{"formula": "Y2Bi4O8Te", "sg": "P4/mmm", "xc": "r2SCAN+rVV10", "net magnetic moment [μB/atom]": 0.00}
{"formula": "rhombohedral magnesium scandium nitride Mg3Sc10N12", "sg": "R3, rhombohedral", "xc": "r2SCAN", "formation energy [eV/atom]": -1.84}
{"formula": "SrLaAsTe", "sg": "R3m", "xc": "HSE06+D3", "calculated least direct gap [eV]": 1.70, "density [g/cm³]": 5.65, "energy above competing phases [meV/atom]": 82}
{"formula": "tetragonal sodium iridium zinc germanide NaIr2ZnGe2", "sg": "P4/nmm, tetragonal", "xc": "r2SCAN+rVV10", "volume [Å³/atom]": 17.4}